Rb₃KFe₂O₈ (P3̄m1); r2SCAN+U; electron density-of-states effective mass 13 m_e; N_c at 300 K 1.1e+21 per cm³; splitting between the lowest CB and the next like-spin CB 0.05 eV; hole effective mass 14 m_e; m*_DOS,h 16 m_e; effective density of states in the valence band at 300 K 1.6e+21 per cm³
Gd₄CoCl₅ (C2/m); r2SCAN+rVV10; electron density-of-states effective mass 4.7 m_e; N_c at 300 K 2.5e+20 per cm³; splitting between the lowest CB and the next like-spin CB 0.21 eV; hole effective mass 2.2 m_e; m*_DOS,h 3.4 m_e; effective density of states in the valence band at 300 K 1.6e+20 per cm³
Fr₃KTe₂ (P4̄m2); r2SCAN+rVV10; electron density-of-states effective mass 0.29 m_e; N_c at 300 K 3.9e+18 per cm³; energy separation to the next conduction band 0.92 eV; hole effective mass 2.0 m_e; m*_DOS,h 2.0 m_e; effective density of states in the valence band at 300 K 6.8e+19 per cm³
SrHTe (R3m); r2SCAN+rVV10; electron density-of-states effective mass 1.6 m_e; N_c at 300 K 5.1e+19 per cm³; energy separation to the next conduction band 0.98 eV; hole effective mass 0.74 m_e; m*_DOS,h 1.3 m_e; effective density of states in the valence band at 300 K 3.8e+19 per cm³